Computed values

1. Bi2Si2O7 (space group C2/m), at 6 GPa: SevenNet-l3i5 (machine-learned potential) average volume per atom 13.6 Å^3/atom